Computed values

Au6GdSi2 (space group P4/mmm) by rev-vdW-DF2+U => net magnetic moment 0.79 μB per atom
GeSiO4 (space group Fdd2) by r²SCAN0 => theoretical smallest direct gap 7.575 eV
Pd7Cu (space group Fmmm) by DFT (PBEsol) => density of states within about 0.2 eV of the Fermi level 1.823 states/eV per atom, shear modulus (Hill average) 53.65 GPa, Young's modulus (Hill average) 147.7 GPa, Poisson's ratio (Hill average) 0.377, longitudinal speed of sound in a polycrystal 4.793 km/s, transverse speed of sound in a polycrystal 2.131 km/s
RuRh4Ni5 (space group P3m1) by DFT (r2SCAN) => density of states within about 0.2 eV of the Fermi level 1.337 states/eV per atom, spin polarisation near the Fermi level -37.44 %, largest spin moment on one atom 0.994 μB
AgTl3H4 (space group Imm2) by DFT (PBEsol) => theoretical band gap 0.00 eV
WCu2O5 (space group C2/m) by hybrid DFT (HSE06) (remark: doubtful) => largest spin moment on one atom 0.737 μB
TaLiS3 (space group Pnma), biaxially strained by +3% in the (010) plane by DFT (r2SCAN) => theoretical band gap 1.19 eV
BaPdMnGa (space group R3m) by DFT (PBEsol) => lowest optical phonon at the zone centre (negative if imaginary) 49.47 cm⁻¹
NbMoW5 (space group Cm) by MACE-MPA-0 (machine-learned potential) => shear modulus (Hill average) 135.7 GPa, Young's modulus (Hill average) 359.4 GPa, elastic constant C11 513.7 GPa, elastic constant C12 247.5 GPa, elastic constant C13 264.2 GPa, elastic constant C33 500.3 GPa
Fe3CoPdNi (space group P4mm) by PBEsol+DMFT => largest lasting moment of a d shell in the paramagnet 2.577 μB, largest instantaneous moment of a d shell 2.771 μB
La6ZrNbBi10 (space group P-31m) by DFT (PBEsol) => density of states within about 0.4 eV of the Fermi level 0.508 states/eV per atom
MnNaAsO4 (space group I-4), spin-parallel state by MS-PBEl => theoretical band gap 1.69 eV